Computed values

| Formula | Symmetry | Theory | Reflectance (450 nm) [%] | Reflectance (550 nm) [%] | Reflectance (633 nm) [%] | Reflectance (650 nm) [%] |
|---|---|---|---|---|---|---|
| Nb5Al2C3 | R-3m | r2SCAN meta-GGA | 49 | 51 | 55 | 56 |
| K3La2ThS6 | C2/m | r2SCAN+rVV10 | 15 | 11 | 15 | 15 |
| Sc2Ni3Ge | P63/mmc | r2SCAN meta-GGA | 54 | 56 | 56 | 57 |
| NbNiPd | Cmcm | r2SCAN meta-GGA | 57 | 57 | 56 | 56 |
| YFe2Si2 | I4/mmm | r2SCAN meta-GGA | 39 | 46 | 48 | 48 |
| PuFeC2 | P4/nmm | r2SCAN meta-GGA | 46 | 51 | 55 | 55 |
| V5GaAl2 | I4/mmm | r2SCAN meta-GGA | 55 | 53 | 55 | 55 |
| LaCuAl3 | I-4m2 | r2SCAN meta-GGA | 61 | 56 | 55 | 55 |
| Ta5Al3 | C2/m | r2SCAN meta-GGA | 52 | 53 | 53 | 53 |
| LaYNi2Al4 | Amm2 | r2SCAN meta-GGA | 50 | 54 | 56 | 56 |
| YScPdAu | F-43m | r2SCAN meta-GGA | 24 | 50 | 57 | 58 |
| Sr2AuZn7 | P-4m2 | r2SCAN meta-GGA | 70 | 73 | 76 | 76 |
| HfZr2Sb2 | P4/mbm | r2SCAN meta-GGA | 46 | 47 | 52 | 52 |
| Pd5AlGe | P4/mmm | r2SCAN meta-GGA | 62 | 65 | 65 | 64 |
| Ba2Pd4InSn3 | P-4m2 | r2SCAN meta-GGA | 38 | 65 | 69 | 70 |
| Ni2RhSb | I-4m2 | r2SCAN meta-GGA | 49 | 58 | 61 | 62 |
| BaPd2Ga5 | Immm | r2SCAN meta-GGA | 59 | 66 | 67 | 66 |
| Sc2Ni4GaSi3 | P-4m2 | r2SCAN meta-GGA | 41 | 43 | 46 | 50 |
| Nb3WMo4 | P4/mmm | r2SCAN meta-GGA | 58 | 53 | 57 | 59 |
| BaSrRh2Si2 | P4mm | r2SCAN+rVV10 | 30 | 41 | 43 | 45 |
| SrCu3Au2 | P6/mmm | r2SCAN meta-GGA | 51 | 58 | 65 | 67 |
| Cu15InAl4 | P4/mmm | r2SCAN meta-GGA | 52 | 42 | 83 | 88 |
| Sr2RhPt3 | R-3m | r2SCAN meta-GGA | 53 | 61 | 65 | 66 |
| Zr6RuN | P-1 | r2SCAN meta-GGA | 53 | 54 | 55 | 55 |
| YbMo2Al4 | I4/mmm | r2SCAN meta-GGA | 44 | 50 | 49 | 49 |
| Bi2SbAs | R-3m | r2SCAN+rVV10 | 96 | 95 | 95 | 95 |
| Y4Ag2GaAl | R-3m | r2SCAN meta-GGA | 48 | 46 | 52 | 53 |
| V6MoFe | Cmmm | r2SCAN meta-GGA | 55 | 58 | 62 | 62 |
| Ru2I3Br3 | Pm | r2SCAN+rVV10 | 31 | 32 | 29 | 29 |
| Ba2Pd4AgSn3 | P-4m2 | r2SCAN meta-GGA | 38 | 49 | 61 | 62 |
| PdPt4Zn5 | P4/mmm | r2SCAN meta-GGA | 52 | 57 | 60 | 60 |
| Ca5Pd4Ag | P4/mmm | r2SCAN meta-GGA | 55 | 65 | 76 | 77 |